* orthorhombic Hg3PuO2F6 (Cmmm): r2SCAN+rVV10 magnetisation 0.26 T
* La5Sb (Cmmm): r2SCAN magnetisation 0.013 T, spin polarisation at Fermi level -9 %
* monoclinic GdY3Ni4 (Pm): r2SCAN magnetisation 0.54 T, spin polarisation at Fermi level 12 %
* monoclinic CsMnTc2O8 (C2/m): r2SCAN magnetisation 0.21 T, spin polarisation at Fermi level -100 %